First-principles data

[HSE06] A-La2O3, Al(La)-Y(La) associate, charge +1, spin 1/2, about C1 symmetry, nucleus: La with 7 O at 2.37 to 2.87 Å, 2.58 Å from the atom with the most spin (remark: a lower, rearranged state exists; the isotropic part lacks core polarization): ¹³⁹La isotropic hyperfine coupling constant = -17.1 MHz, lanthanum-139 axial hyperfine parameter b (with A∥ = a + 2b) = -1.51 MHz